Formula  Symmetry  System  observed  Method  Remark  Result
Ta₂AlC (0001) [P6₃/mmc]/CdS (111)A [F4̄3m] interface  -  -  -  r2SCAN+rVV10  this method failed a lab check: work of separation  W_sep 3.13 J/m^2
junction between AlAs and GaAs on a (110) GaAs₀.₅P₀.₅ substrate  -  -  the interface of AlAs with GaAs: valence band offset = 0.4 eV (GaAs's edge is the higher, GaAs-AlAs sequence; reverse sequence differs); the interface of GaAs with AlAs: conduction band offset = 0.29 eV (AlAs's edge is the higher, 300 K)  HSE06 with spin–orbit coupling  -  conduction band offset Ec(GaAs) − Ec(AlAs) 0.319 eV; valence band offset Ev(AlAs) − Ev(GaAs) -0.581 eV; theoretical Eg(AlAs) 1.70 eV; theoretical Eg(GaAs) 1.43 eV
rhombohedral Sn₃Ca₂O₈  R3̄m  -  -  r2SCAN meta-GGA  -  electronic part of the relative permittivity at the r²SCAN level 3.43
CuInTe₂ (103) [I4̄2d]/Si (100) [Fd3̄m] interface, fit 2  -  -  -  r2SCAN+rVV10  -  shortest interfacial contact distance 2.51 Å; potential step due to the interface dipole 0.160 eV
BaO₂H₂ (001) [P2₁/c]/Sb₂Te₃ (0001) [R3̄m] interface  -  -  -  r2SCAN+rVV10  -  W_sep 0.268 J/m^2; shortest interfacial contact distance 2.99 Å; potential step due to the interface dipole -0.653 eV
C2/c VS4(11-1) on Pnma MoO3(100)  -  -  -  r2SCAN+rVV10 with HSE06 band edges  -  valence band offset Ev(VS₄) − Ev(MoO₃) 2.38 eV; conduction band offset Ec(VS₄) − Ec(MoO₃) 0.736 eV
GeTe (100) [Fm3̄m]/SrAgP (101̄4) [P6₃/mmc] interface, fit 3  -  -  -  r2SCAN+rVV10  -  W_sep 0.962 J/m^2; shortest interfacial contact distance 2.36 Å; potential step due to the interface dipole 0.988 eV
Fddd Sc2Te3(001) on Fd-3m Ge(110)  -  -  -  r2SCAN+rVV10 with HSE06 band edges  -  valence band offset Ev(Sc₂Te₃) − Ev(Ge) -0.110 eV; conduction band offset Ec(Sc₂Te₃) − Ec(Ge) -0.452 eV
Si₃Ge (210) [P4̄m2] [diamond structure (310)]/LaInO₃ (100) [Pnma] interface  -  -  -  r2SCAN+rVV10  -  W_sep 1.89 J/m^2; shortest interfacial contact distance 1.63 Å; potential step due to the interface dipole 0.856 eV
bilayer with WSi₂N₄ on top of MoSeTe  -  -  -  r2SCAN+rVV10  -  adhesion energy 19.0 meV/Å²; interface spacing 3.57 Å; interface dipole barrier -0.144 eV
Tm (0001) [P6₃/mmc]/Pr₂O₃ (0001) [P3̄m1] interface, fit 2  -  -  -  r2SCAN+rVV10  -  shortest interfacial contact distance 2.14 Å; potential step due to the interface dipole 1.43 eV
monoclinic SnSe₂O₆  P2₁/c  start: r²SCAN  -  G₀W₀@r2SCAN  -  minimum direct band gap Eg (G0W0 on r2SCAN) 6.32 eV; offset of the smallest direct gap above the band gap in G0W0 starting from r2SCAN 0.27 eV
bilayer with PbI₂ on top of GeBi₂Te₄  -  -  -  HSE06 with r2SCAN's spin-orbit shift  -  theoretical Eg(PbI₂) 2.54 eV
P63mc BeO(10-10) on Pnnm RuAs2(010)  -  -  -  r2SCAN+rVV10  -  W_sep 0.372 J/m^2; shortest interfacial contact distance 2.54 Å; potential step due to the interface dipole -0.0631 eV
I4/mmm In(110) on C2/m Ni3Sn4(100), fit 4  -  -  -  r2SCAN+rVV10  -  shortest interfacial contact distance 2.51 Å
TiAl (101) [P4/mmm]/Ca₃PN (100) [Pm3̄m] interface, fit 4  -  -  -  r2SCAN+rVV10  -  shortest interfacial contact distance 1.84 Å; potential step due to the interface dipole 2.68 eV